DFT (PBEsol) predicts that CuV2O6 (space group P-1) (+0.75% biaxial strain in the (010) plane) has a maximum first-shell V–neighbour separation r_max of 1.984 Å.
DFT (PBEsol) predicts that zirconium disulfide (space group P21/c) (ε_biax = -2.4% in the (001) plane) has a unit-cell edge length a of 5.899 Å, a lattice constant b of 6.194 Å, a c of 6.438 Å, a density of 4.433 g/cm³, a mean distance to the closest neighbouring atom of 2.495 Å and a shortest Zr–neighbor distance in the first coordination shell of 2.439 Å. In the lab, unstrained ZrS2 (hexagonal, P-3m1) shows a density of 3.87 g/cm³.